Formula	Space group	Case	Method	Remark	Result
YNi4As2	P42/mnm, tetragonal	after r2SCAN structural relaxation	LAK	-	ballistic conductance per unit area across the (001) plane 0.545 ×10¹⁵ S/m²; ballistic conductance per unit area across the (100) plane 0.383 ×10¹⁵ S/m²; ballistic conductance per unit area across the (110) plane 0.391 ×10¹⁵ S/m²; ballistic conductance per unit area across the (101) plane 0.517 ×10¹⁵ S/m²; ballistic conductance per unit area across the (111) plane 0.498 ×10¹⁵ S/m²
AlB2-type NbB2	P6/mmm, hexagonal	-	r2SCAN+SOC	not checked against measurements	ballistic conductance per unit area across the (0001) plane 1.26 ×10¹⁵ S/m²; ballistic conductance per unit area across the (10-10) plane 1.23 ×10¹⁵ S/m²; ballistic conductance per unit area across the (11-20) plane 1.24 ×10¹⁵ S/m²; ballistic conductance per unit area across the (10-11) plane 1.24 ×10¹⁵ S/m²; ballistic conductance per area, mean over all planes 1.24 ×10¹⁵ S/m²
Lu5Au2Te2	Cmce, orthorhombic	r²SCAN geometry, b < c < a setting	r2SCAN	without dispersion, so weakly bound layers or chains may lie too far apart	ballistic conductance per unit area across the (001) plane 0.267 ×10¹⁵ S/m²; ballistic conductance per unit area across the (100) plane 0.124 ×10¹⁵ S/m²; ballistic conductance per unit area across the (010) plane 0.224 ×10¹⁵ S/m²; ballistic conductance per unit area across the (110) plane 0.209 ×10¹⁵ S/m²; ballistic conductance per unit area across the (101) plane 0.244 ×10¹⁵ S/m²; ballistic conductance per unit area across the (011) plane 0.240 ×10¹⁵ S/m²
B33 ZrAl	-	crystal structure from r2SCAN, cell edges a, c, b in order of increasing length	HSE06	-	ballistic conductance per unit area across the (001) plane 0.399 ×10¹⁵ S/m²; ballistic conductance per unit area across the (100) plane 0.809 ×10¹⁵ S/m²; ballistic conductance per unit area across the (010) plane 0.386 ×10¹⁵ S/m²; ballistic conductance per unit area across the (110) plane 0.784 ×10¹⁵ S/m²; ballistic conductance per unit area across the (101) plane 0.708 ×10¹⁵ S/m²; ballistic conductance per unit area across the (011) plane 0.399 ×10¹⁵ S/m²